Simulation summary

interstitial F in amorphous In-Ga-Zn oxide (In:Ga:Zn = 10:1:1), at a site where it rests at charge -1 as a fluoride ion, with F bonded to In at 2.24 Å, Zn at 2.42 Å, In at 2.50 Å, In at 2.64 Å, Fermi level at the conduction band minimum, against ½F2 by HSE06 hybrid DFT (remark: a learned potential made the glass; not checked against measurements; one site in one model) -> charged-state formation energy (q = -1) -3.12 eV
gaseous SiMe2Br2, name: dibromodimethylsilane by ωB97X-D3(BJ) -> Si–C distance (center to ligand) 1.852 Å, Si–Br distance (center to ligand) 2.216 Å, Br–Si–Br angle 108 deg, θ$_{min}$(Br–Si–C) 108 deg, θ$_{max}$(Br–Si–C) 109 deg, C–Si–C angle 114 deg